- zinc-blende Si₀.₅Ge₀.₅ in F4̄3m, #216, point defect Pd_Si, an ordered alloy, net spin 1 μB at charge -1 and 0 μB at charge -2: HSE06 (remark: the spin is unsure) charge-state transition level (2-/1-) referenced to the VBM 1.05 eV, charge-state transition level (2-/1-) under the CBM 0.04 eV
- amorphous InGaZnO4 (cooled at 3 K/ps), O atom (bonded to 2 In, 1 Ga and 1 Zn; 3.67 Å from the defect) at an O vacancy holding one H (charge -1; as H on metal; the missing O was bonded to 2 In and 1 Zn; nearest metals In at 1.8 Å, In at 1.8 Å, Zn at 2.0 Å, Ga at 3.0 Å and Ga at 3.4 Å): r²SCAN (remark: not checked against measurements; a learned potential made the glass; metals trap two of the electrons, and in HSE06 such forms are almost never as stable as charge +1; without the cell's charged background, about 0.2 eV higher per unit of positive charge; with the core hole its sign may differ) ΔE_B(O 1s, initial state) with respect to the pristine-film O average 0.19 eV, ΔE_B(O 1s, initial state) with respect to the same site in the defect-free cell 0.19 eV
- a-HfO₂ (6.7 OH/nm²), reaction O-H* + MoCl5 → O-MoCl4* + HCl, 1.19 nm² cell, gas at 10 Pa: transition-state theory on rev-vdW-DF2//r2SCAN+rVV10 (remark: this method missed its lab check on sticking probabilities; one patch of a glass that a learned potential made; the saddle may be that of another motion; with estimated vibrations) log10 of the reactive uptake coefficient at 250 °C 0.0
- a-In–Ga–Zn–O with cation ratio In:Ga:Zn = 3:1:1, In atom (bonded to 6 O; 3.64 Å from the defect) at an O vacancy holding one H (charge +1; as H on metal; the missing O was bonded to 3 In and 1 Ga; nearest metals Ga at 1.7 Å, In at 2.3 Å, In at 2.6 Å, In at 2.7 Å and In at 3.3 Å): HSE06 on r2SCAN geometries (remark: such values missed their lab check, which had only other elements; a learned potential made the glass) quadrupole coupling constant C_Q of ¹¹⁵In -190 MHz